DFT results

Calculations on InAlP2 (P-4m2) with 1.56% O substitution for P (3.4×10²⁰ cm⁻³) (ordered alloy, periodic array of neutral dopants, at the undoped r2SCAN lattice, no spin-orbit coupling) with r²SCAN (remark: not checked against measurements) yield a calculated mean energy of the second-lowest majority-spin in-gap impurity band relative to the VBM of 1.90 eV, a calculated bottom of the second majority-spin impurity band from the bottom of the gap, above the valence-band edge of 1.81 eV, a calculated upper band edge of the second-lowest majority-spin defect band in the gap, relative to the valence band top of 2.08 eV, an occupation fraction of the 2nd-lowest majority-spin gap-state band of 0.0 %, an O character of the second-lowest majority-spin impurity band in the band gap of 4 % and a site-projected weight on the neighbors of O (second in-gap impurity band from the bottom, majority spin) of 48 %.

Calculations on crystalline InGaZnO4 (R3m) at a substitutional Mn doping level of 1.4×10²¹/cm³ (Zn-site fraction 11.1%) (crystal with Ga and Zn in separate layers, periodic array of neutral dopants, at the undoped r2SCAN lattice, no spin-orbit coupling) with TASK on r²SCAN geometries (remark: not checked against measurements; the valence band edge is ill-defined) yield a calculated mean energy of the second-lowest majority-spin in-gap impurity band relative to the VBM of 1.06 eV, a calculated bottom of the second majority-spin impurity band from the bottom of the gap, above the valence-band edge of 1.00 eV, a calculated upper band edge of the second-lowest majority-spin defect band in the gap, relative to the valence band top of 1.12 eV, an occupation fraction of the 2nd-lowest majority-spin gap-state band of 100 %, a Mn character of the second-lowest majority-spin impurity band in the band gap of 65 % and a site-projected weight on the neighbors of Mn (second in-gap impurity band from the bottom, majority spin) of 25 %.

With r²SCAN, we obtain for Fd-3m diamond containing 2.8×10²¹ cm⁻³ of substitutional Tl (1.56% of all C sites) (periodic array of neutral dopants, at the undoped r2SCAN lattice, no spin-orbit coupling) (remark: not checked against measurements; the valence band edge is ill-defined) a calculated mean energy of the second-lowest majority-spin in-gap impurity band relative to the VBM of 0.89 eV, a calculated bottom of the second majority-spin impurity band from the bottom of the gap, above the valence-band edge of 0.73 eV, a calculated upper band edge of the second-lowest majority-spin defect band in the gap, relative to the valence band top of 1.20 eV, an occupation fraction of the 2nd-lowest majority-spin gap-state band of 100 %, a Tl character of the second-lowest majority-spin impurity band in the band gap of 24 % and a site-projected weight on the neighbors of Tl (second in-gap impurity band from the bottom, majority spin) of 36 %.